Computed values

Within TASK on r2SCAN geometries, wurtzite-structure CdSe (P6₃mc) with an Ga concentration of 1.1×10²¹ cm⁻³, i.e. 6.25% of the Cd replaced (neutral dopant repeated periodically, cell clamped at the dopant-free r2SCAN+rVV10 lattice, SO coupling ignored) (remark: not checked against measurements; its carriers are neither clearly free nor bound) is found to have a mean energy of the Ga s level in the conduction band (above the valence band edge) of 2.88 eV, a bottom of the Ga s level in the conduction band (above the valence band edge) of 2.14 eV, a top of the Ga s level in the conduction band (above the valence band edge) of 3.26 eV, a filling of the Ga s level in the conduction band of 40 % and a share on Ga of the Ga s level in the conduction band of 34 %.